Simulation summary

1. Sn₃SSe₅, 2D sheet: PBE+D3(BJ) (remark: doubtful) electron affinity χ 5.10 eV
2. β-HgS in F-43m, (110) surface, 8.3 Å film: DFT-PBEsol electron affinity χ 4.83 eV
3. 1T-tin diselenide in P3̄m1, 2D sheet, 3-layer: PBEsol+D3(BJ) electron affinity χ 5.34 eV [measured: SnSe2 (P-3m1): electron affinity = 5.18 eV (n-type)]
4. MgZnO₂ in P3m1, (112̄0) face, 9.8 Å thick: revPBE electron affinity χ 3.46 eV